According to HSE06, Mg2Pd5P2 [P4/mmm] has a mean atomic volume of 15 Å^3/atom.

According to LDA, trigonal RhNiCsCl6 [P-31m] has a largest on-site spin moment of 1.172 Bohr magnetons.

At the r²SCAN level, tetragonal AlCo3W2 [P4/mmm] shows a mean atomic volume of 12 Å^3/atom.

According to PBEsol, tetragonal Al2Cu4Y [I4/mmm] (-1.2% biaxial strain in the (001) plane) has a density of states within about 0.2 eV of the Fermi energy of 0.375 states/eV per atom, a strain-induced change in total energy of 3.983 meV per atom and an average in-plane stress (tensile positive) of -3.646 GPa.